reaction Mo(CH2CHCH2)Cp(CO)2* → Mo(cyclo[CCHCHCHCH])(CH2CHCH2)(CO)2* + H* on Mo(110) precovered with 1.7 (Cp) per nm², surface cell area 1.75 nm² by harmonic transition-state theory on r2SCAN+rVV10//rev-vdW-DF2 (remark: the same calculation in rev-vdW-DF2 missed its lab check on clean surfaces' barriers; may be too fast, as any rise to the separated fragments isn't counted) -> log10 γ (reaction probability per gas-phase collision with the surface, no blocking by the layer, 300 °C) 0.0